CaRuO$_2$Te in P4/mmm, no. 123 / PBEsol (remark: doubtful) / total magnetic moment per atom 0.00 μB per atom
ordered TiCl$_{1.5}$I$_{1.5}$ in Amm2, no. 38, -0.5% [100] uniaxial strain / optB88-vdW / total magnetic moment per atom 0.00 μB per atom
ordered Ta$_{0.75}$Nb$_{0.25}$Co$_2$ in P3m1, no. 156 / PBEsol / total magnetic moment per atom 0.04 μB per atom
MoNbCrN$_3$ in Imm2, no. 44 / PBEsol / total magnetic moment per atom 0.45 μB per atom
Cr2Nb4C3 in P-3m1, on the lattice of Ta2Nb4C3 / r2SCAN / total magnetic moment per atom 0.51 μB per atom
Pr2ZnTiO6 in Fm-3m / r2SCAN / total magnetic moment per atom 0.40 μB per atom
ordered CrP$_{0.5}$As$_{0.5}$ in P$\bar{6}$m2, no. 187 / rSCAN / total magnetic moment per atom 1.34 μB per atom
B2 MnNi in Pm-3m, on the lattice of MnZn / PBE / total magnetic moment per atom 2.24 μB per atom
Mn6FePd in Pm-3 / PBEsol (remark: not the ground state) / total magnetic moment per atom 0.60 μB per atom
Pr$_2$O$_3$ in P$\bar{3}$m1, no. 164, +0.5% [0001] uniaxial strain / PBEsol / total magnetic moment per atom 0.80 μB per atom
alpha-MnTe in P63/mmc / PBE (remark: not the ground state) / total magnetic moment per atom 2.04 μB per atom
AgCrWS$_4$ in P2/m, no. 10 / PBEsol / total magnetic moment per atom 0.22 μB per atom
Mn$_3$Pd in P$\bar{6}$m2, no. 187 / r2SCAN (remark: doubtful) / total magnetic moment per atom 1.05 μB per atom
Co3Ni3PdZn in P4mm, -1.5% biaxial strain in the (110) plane, other dimensions held / PBEsol / total magnetic moment per atom 0.86 μB per atom
Co$_3$Rh in R$\bar{3}$m, no. 166 / PW91 / total magnetic moment per atom 1.43 μB per atom
MnSnTa$_2$O$_8$ in C2/m, no. 12, magnetic moments reversed on every other (010) plane / PBEsol / total magnetic moment per atom 0.00 μB per atom